DFT results

Task: estimate the HSE06 hybrid DFT result for cubic CsScO2 in Fd-3m, cubic.
Answer: calculated E_g^dir 4.39 eV

Task: estimate the HSE06 hybrid DFT result for KLuO2 in R-3m.
Answer: calculated E_g^dir 5.38 eV and mass density 6.65 g/cm3